DFT results

1. GeSb2Te4, sheet: PBEsol CBM depth below vacuum 4.17 eV
2. Pt₂SSe₃, freestanding sheet, -1% equibiaxial in-plane strain: PBEsol (remark: doubtful) CBM depth below vacuum 4.21 eV
3. Sn₂S₃Se, freestanding sheet: rSCAN (remark: doubtful: the cells may differ in a second way, such as a distortion that only some of them made, so their differences needn't come from the stated change) CBM depth below vacuum 5.47 eV
4. SnSSe, freestanding sheet: r2SCAN (remark: doubtful) CBM depth below vacuum 5.74 eV
5. SbInSe₂Te, freestanding sheet, +1% equibiaxial in-plane strain: revPBE+D3(BJ) (remark: doubtful) CBM depth below vacuum 4.84 eV
6. ZnGeBr6, sheet: PBEsol CBM depth below vacuum 5.34 eV
7. W₂MoS₆, freestanding sheet: PBEsol CBM depth below vacuum 3.95 eV
8. WMoO₆, freestanding sheet, +3% equibiaxial in-plane strain: rVV10 (remark: doubtful) CBM depth below vacuum 7.12 eV
9. ZrTe2I2, sheet, on the lattice of ThTe2I2: r2SCAN CBM depth below vacuum 4.41 eV
10. antimony(III) telluride, freestanding sheet, +1.5% equibiaxial in-plane strain: r2SCAN+D3(BJ) CBM depth below vacuum 4.33 eV
11. zirconium nitride bromide, freestanding sheet: PBE CBM depth below vacuum 4.66 eV
12. GeSnI₄, freestanding sheet, +0.75% equibiaxial in-plane strain: PBEsol+D3 CBM depth below vacuum 3.91 eV
13. Al₆Se₅S, freestanding sheet, +2% equibiaxial in-plane strain: PBE+D2 CBM depth below vacuum 3.89 eV
14. AlN, sheet: HSE06@PBE CBM depth below vacuum 2.10 eV
15. SnPtS₄, freestanding sheet, +2% uniaxial strain along the shortest lattice vector: BLYP CBM depth below vacuum 4.83 eV
16. SrBiS₂F, freestanding sheet: LDA CBM depth below vacuum 4.66 eV
17. Zr₂Se₃S₃, freestanding sheet: PBE+SOC (remark: doubtful) CBM depth below vacuum 5.18 eV
18. ZrPtS₂Se₂, freestanding sheet: PBEsol CBM depth below vacuum 5.00 eV
19. tellurium monoiodide, freestanding sheet, +0.75% equibiaxial in-plane strain: WC CBM depth below vacuum 4.64 eV
20. hafnium diselenide, freestanding sheet, uniaxially strained in-plane by +2.4%, normal to a shortest lattice vector: LDA CBM depth below vacuum 5.24 eV
21. LuTlAsCl, freestanding sheet: PBE0@PBE (remark: doubtful) CBM depth below vacuum 2.43 eV
22. Zn₃CdBr₈, freestanding sheet, in the Zn₃CoBr₈ lattice: r2SCAN CBM depth below vacuum 3.25 eV
23. SnBiSbTe₄, freestanding sheet, uniaxially strained in-plane by +3%, normal to a shortest lattice vector: PBEsol CBM depth below vacuum 4.69 eV
24. Si2AsP, sheet, +4% biaxial strain in its plane: HSE06 (remark: doubtful) CBM depth below vacuum 3.94 eV